With r2SCAN (our DFT code, on a learned potential's structure), we obtain for a Σ27(115) grain boundary in Cu with one vacancy at the loose site and one at the tight site a resistance-area product of 0.08522 fΩ m². Calculations on Ge hopping along Si³⁺-Se(for O)-Si⁴⁺ at a Si(110)/SiO2 interface, model A (across 1: Si-O-Si 125°) at +4.0% strain with PET-MAD (a learned potential) yield a total-energy change for the migration step of -2.13 eV and a migration barrier of 0.825 eV. With PET-MAD (a learned potential), we obtain for Sb migration along the Si⁰–Si²⁺–O path at a thick Si(001)/SiO<sub>2</sub> interface (model C, entry 30, Si–Si bond length 2.33 Å, Si–O–Si bond angle 141°) a total-energy change for the migration step of -0.935 eV and a migration barrier of 0.886 eV. Calculations on the indium impurity occupying silicon site 1 in plane 3, surrounded by 4 Si, at an amorphous Pt<sub>0.50</sub>Si<sub>0.50</sub> contact on silicon (sample 3) with HSE06 with spin–orbit coupling yield a segregation energy E<sub>seg</sub> from the bulk of -0.231 eV and a change in electron barrier height (ΔΦ<sub>B</sub>,n) of -0.0332 eV. Calculations on the monolayer Tc/Ru(0001) surface with adsorbed oxygen with r2SCAN (our DFT code, free layers: 2, k points: 12, layers: 4, vacuum ang: 16) yield an oxygen adsorption energy (θ = 1/4 ML) of -3.84 eV, an incremental adsorption energy of O from 1/4 to 1/2 ML coverage of -3.48 eV, a differential O chemisorption energy (1/2 → 1 ML) of -3.09 eV, a Δφ(θ = 1/4 ML) of 0.16 eV and a perpendicular O–substrate stretch at θ = 1/4 ML of 534 cm^-1. Calculations on a 3-fold Ru(10-11) GB supercell with C_i at site 2 and C_Ru at the large-volume site with LDA (SIESTA, unrelaxed, minimal basis) yield a resistance-area product of 0.3788 fΩ m². With BEEF-vdW (VASP), we obtain for the iridium (111) surface with adsorbed O atoms an oxygen adsorption energy (θ = 1/4 ML) of -1.42 eV, an incremental adsorption energy of O from 1/4 to 1/2 ML coverage of -1.16 eV, a differential O chemisorption energy (1/2 → 1 ML) of -0.266 eV and a Δφ(θ = 1/4 ML) of 0.53 eV. With r2SCAN meta-GGA, we obtain for a Σ13(510) GB in Mo an excess free volume of 0.236 Å and a resistance-area product of 0.5757 fΩ m².